Simulation summary

r2SCAN meta-GGA gives Ca4HfAs4 [C2/m] a volume of 26.1 Å3/atom.

r2SCAN+rVV10 gives RbGdCdSe3 [Cmcm] a volume of 29.8 Å3/atom.

r2SCAN+U gives CuWO4 [I41/a] a bulk modulus of 162 GPa. As measured, CuWO4 (P-1) has a bulk modulus of 139 GPa.

r2SCAN meta-GGA predicts that AlWO4 [P-1] has an E_f of -2.67 eV/atom.

r2SCAN meta-GGA predicts that Rb5ZnGeBr3 [P4/nmm] has a crystal density of 2.97 g/cc, a decomposition energy (negative if stable) of 322 meV/atom, a cohesive energy Ec of 2.25 eV/atom and a Fermi-level density of states of 0.24 per eV per atom.

r2SCAN meta-GGA predicts that BaWCu2 [P-3m1] (remark: the magnetic order is undecided) has a largest site-resolved magnetic moment of 0.04 μB, a magnetisation μ0M of 0.00 T and an abs((N_↑ − N_↓)/(N_↑ + N_↓)) at EF of 5 %.

r2SCAN+U predicts that BaV10O17 [C2/c] has an E_f of -2.61 eV/atom.

DFT-LDA gives FePdAl2 [Fm-3m] a rigidity modulus of 87 GPa and a Young's modulus of 226 GPa.